CuScO3 (Pnma, no. 62) / r2SCAN meta-GGA / lead of parallel spins over the best other order: -199 meV per magnetic atom
tantalum pentoxide (C2/c, no. 15) / HSE06 hybrid DFT / energy of formation: -2.95 eV/atom; vs observed: Ta2O5 (β, orthorhombic): formation enthalpy = -2047.3 kJ/mol
Cu4Mg4NiO9 (C2/m, no. 12) / HSE06 hybrid DFT / computed least direct gap: 3.26 eV / density: 5.32 g/cm³ / energy above competing phases: 44 meV/atom
Sc5SiSb4 (Cmcm, no. 63) / r2SCAN meta-GGA / computed band gap: 0.00 eV
antimony (0001) surface (P-3m1, no. 164) / r²SCAN+D4 / surface energy: 0.14 J/m2
Tl8TiO6 (10-11) surface (R-3, no. 148) / r²SCAN+rVV10 / surface energy: 0.27 J/m2
Hf2Zr3Ge5 (Pnma) / r2SCAN meta-GGA / shear modulus: 74 GPa / Young's modulus: 187 GPa
Hg2TaF6 (P-31m) / r²SCAN+rVV10 / computed band gap: 0.00 eV